Computed values

orthorhombic CdP₂ was studied in AM05, where its formation energy equals -0.13 eV per atom.

rhombohedral Sr₂HgB₂O₆ (R-3m) was studied in PBEsol (remark: doubtful: it includes the strain energy of another functional's geometry), where its formation energy equals -2.32 eV per atom.

orthorhombic MgAu₂P (Cmcm) was studied in revPBE (remark: doubtful: it includes the strain energy of another functional's geometry), where its formation energy equals -0.20 eV per atom.

monoclinic Ti₄V₃N₇ (C2/m) was studied in LDA, where its formation energy equals -1.94 eV per atom.

Within MACE-MPA-0 (machine-learned potential), monoclinic HfSnP₂Cl₂ (Pm) (remark: doubtful: it includes the strain energy of another functional's geometry) is found to have a formation energy of -0.73 eV per atom.

Within PBE+U, orthorhombic RbMnTiF₇ (Cmcm) is found to have a formation energy of -3.40 eV per atom.

CaSrTi2O6 (Pmm2) was studied in MACE-MPA-0 (machine-learned potential), where its formation energy equals -3.27 eV per atom.

hexagonal FeTaP₂Br₂ (P-6m2) was studied in PBE (remark: doubtful: it includes the strain energy of another functional's geometry), where its formation energy equals -0.18 eV per atom.

Within PET-OMat-S (machine-learned potential), Au4PbSiP4 (Amm2) is found to have a formation energy of -0.03 eV per atom.

Within PBEsol, hexagonal GaN is found to have a formation energy of -0.53 eV per atom. Experimentally, it has a formation enthalpy of -37.7 kcal/mol (standard heat of formation extracted from N2 equilibrium pressure curve, equilibrium N2 pressure).

Within PBE, TaNb2P3 (Cm) (Cm order with 42% unlike pairs) (remark: doubtful: it includes the strain energy of another functional's geometry) is found to have a formation energy of -1.01 eV per atom.

monoclinic CoNiGe₂ (P2₁) was studied in r²SCAN (remark: doubtful: it includes the strain energy of another functional's geometry), where its formation energy equals -0.08 eV per atom.

Within PW91, HfTi3N4 (R-3m) (remark: doubtful: it includes the strain energy of another functional's geometry) is found to have a formation energy of -1.95 eV per atom.

ZnMnSb2 (P4/nmm) was studied in PET-OMat-S (machine-learned potential) (remark: not the ground state), where its formation energy equals 0.16 eV per atom.

Within PET-MAD-S 1.6 (machine-learned potential), C49 HfSi₂ is found to have a formation energy of -0.56 eV per atom.

Within AM05, defect chalcopyrite HgIn₂Te₄ (remark: doubtful: it includes the strain energy of another functional's geometry) is found to have a formation energy of -0.27 eV per atom.